DFT results

Calculations on the reaction Co(tmeda)Cl2* → CoCl2* + tmeda* on Si-terminated CoSi2(111) precovered with 2.7 N(CH3)2 per nm² (1.49 nm² cell, tmeda: tetramethylethylenediamine) with rev-vdW-DF2 (remark: DFT didn't follow the whole path; further bonds break past the saddle) yield a Co-N bond length in the transition state (breaking bond) of 3.38 Å, a transition-state imaginary-mode wavenumber with immobile slab atoms, sign dropped of 75 cm^-1, a Q_ads^TS (Bader, net) of -0.89 e and a ZPVE correction to the forward barrier height of -0.10 eV.